When delafossite AgInO2 is calculated with r2SCAN meta-GGA, the B_0 is 127 GPa.
We ran DFT (PBEsol) on Sr2CdO3 (Immm) and found that its B_0 is 104 GPa.
When Ta5Ti3C8 (R3m) is calculated with MACE-MPA-0 (machine-learned potential), the B_0 is 329 GPa.
When Pd2ZnIn2 (P4/mbm) is calculated with DFT (PBEsol), the B_0 is 119 GPa.